First-principles data

SrIrZnO₅ (C2/c, No. 15) | HSEsol | density of states within about 0.4 eV of the Fermi level 0.010 states/eV per atom | largest spin moment on one atom 1.350 μB
beta-diniobium carbide | MS-PBEl | density of states within about 0.4 eV of the Fermi level 0.460 states/eV per atom
MnPd₄ (I4/m, No. 87), (001) face, 5.9 Å film | PBEsol+SOC (remark: not the ground state) | net moment 0.95 μB per atom
Ti4Mo (I4/m), (100) surface, 10.7 Å film | r2SCAN+rVV10 | work function 3.84 eV
Pb₅S₂SeTe₂ (Imm2, No. 44), (010) face, 12.4 Å film | DFT-LDA (remark: doubtful: it includes the strain energy of another functional's geometry) | surface energy 0.24 J/m²
L21 TiPd₂Al, (110) face, 6.6 Å film | SevenNet-l3i5 (machine-learned potential) | surface energy 1.29 J/m²
MoIr₃Al₂ (P4/mmm, No. 123), (110) face, 6.1 Å film | r2SCAN+SOC | work function 4.87 eV
SnGe₅SSe₅ (Pm, No. 6), neutral S(Ge) center (site 3 of 5), 24-atom cell, from the pure elements | HSE06 hybrid DFT (remark: doubtful: it includes the strain energy of another functional's geometry) | defect formation energy 1.74 eV
TiPdPb (F4̄3m, No. 216), Ga(Pb) center, 1 in 8 | PET-OMat-S (machine-learned potential) | substitution energy -0.53 eV
IrCo (P3̄m1, No. 164) | HSE06 hybrid DFT | calculated band gap 0.00 eV
Ni₃In (I4/mmm, No. 139), (100) face, 3.8 Å film | PET-OMat-S (machine-learned potential) | surface energy 1.48 J/m²
B2 RhGa (Pm3̄m, No. 221), (110) face, 8.5 Å film | r2SCAN meta-GGA | mean distance to the nearest neighbour 2.548 Å | distance between the film's outermost nuclei 6.628 Å | shortest distance between two atoms 2.505 Å
ZrSn₃SSe₇ (P1, No. 1), neutral Se(Sn) center (site 1 of 3), 24-atom cell, from the pure elements | PET-OMat-S+D3(BJ) (machine-learned potential) | defect formation energy 1.59 eV
Co₆PdPtNi (Cm, No. 8) | EAM (force field) | transverse speed of sound in a polycrystal 2.257 km/s | elastic Debye temperature 331.4 K
TiCr2, (10-10) film, about 8 Å thick | HSE06 hybrid DFT | density of states within about 0.2 eV of the Fermi level 0.694 states/eV per atom
Zr2NiS4 (Cm) | r2SCAN+rVV10 | volume 19.1 Å³ per atom
Sc₃PtGa₅ (P6̄2m, No. 189) | r2SCAN+SOC | density of states within about 0.2 eV of the Fermi level 0.225 states/eV per atom
Zn3WN4 (I-42m), O substituting for N, 1 in 16 | r2SCAN meta-GGA | lattice constant a 4.648 Å | lattice constant c 9.047 Å | mean distance from the doped site to its 4 nearest neighbours 2.079 Å | change in volume per atom 0.696 %
Sr₃SeF₃ (R3̄, No. 148), neutral V(F) center, 28-atom cell, from the pure elements | r2SCAN meta-GGA | defect formation energy 6.48 eV
ZrSnTe₄ (Imma, No. 74) | r2SCAN meta-GGA | calculated band gap 0.00 eV
Bi₆Se₂S₄Te₃ (Cm, No. 8) | r2SCAN meta-GGA (remark: doubtful: it includes the strain energy of another functional's geometry) | energy of mixing from Bi2Se2Te and Bi2S2Te in the R3m structure 3.703 meV/atom
ScIn₃GaN₅ (Imm2, No. 44) | HSE06 hybrid DFT | calculated smallest direct gap 1.412 eV | hole mass (harmonic mean over directions) 0.684 m_e
CaLaIr (Pnma), Sr substituting for Ca, 1 in 8 | SevenNet-0 (machine-learned potential) | substitution energy 0.22 eV
Y₅Sn₃ (P6₃/mcm, No. 193), Sb(Sn) center, 1 in 12 | DFT-LDA | density of states within about 0.4 eV of the Fermi level 0.732 states/eV per atom